First-principles data

HfSnGe4Si2O16 [Cm], -1% biaxial strain in the (100) plane / r2SCAN / E_strain: 3.727 meV per atom / mean in-plane stress σ_∥ (positive = tensile): -5.678 GPa
MnPtGa [P63/mmc], -2.4% biaxial strain in the (0001) plane / PBE / DOS within ~0.2 eV of E_F: 0.529 states/eV per atom / degree of spin polarisation around E_F: -39.94 % / maximum local spin moment: 3.141 μB